PBEsol run on Ag2Cr2SnS6 [C2/m], ordered, space group C2/m, 67% unlike pairs finished: magnetic moment per atom = 0.5 μ_B/atom
rev-vdW-DF2 run on ReCl6 [P-31m], -1% biaxial strain in the (0001) plane finished: magnetic moment per atom = 0.1 μ_B/atom
LDA run on Fe6Sc2N [P4/mmm] finished: magnetic moment per atom = 1.0 μ_B/atom
HISS run on FeCo4Pt [P6/mmm], under +4.5% shear between [0001] and [11-20] finished: magnetic moment per atom = 1.9 μ_B/atom
BEEF-vdW run on CaMn2O5 [Pmmn], keeping the CaV2O5 lattice finished: magnetic moment per atom = 0.7 μ_B/atom
PBEsol+SOC run on NpFe2Si2 [I4/mmm], biaxially strained by +4.5% in the (001) plane (remark: doubtful) finished: magnetic moment per atom = 0.0 μ_B/atom
LDA run on Rh3Cu2Ag2 [Amm2] finished: magnetic moment per atom = 0.0 μ_B/atom
PBEsol run on SrMnNiSi2 [C2] finished: magnetic moment per atom = 0.2 μ_B/atom
r2SCAN run on Mn4GaPb3 [R3] finished: magnetic moment per atom = 1.9 μ_B/atom
LDA run on NdPt2Si2 [I4/mmm] finished: magnetic moment per atom = 0.7 μ_B/atom
r2SCAN run on Co2Si [Fm-3m] finished: magnetic moment per atom = 0.3 μ_B/atom
PBEsol run on Mn7Ni [Pmmm], biaxially strained by +3% in the (001) plane (remark: doubtful) finished: magnetic moment per atom = 0.2 μ_B/atom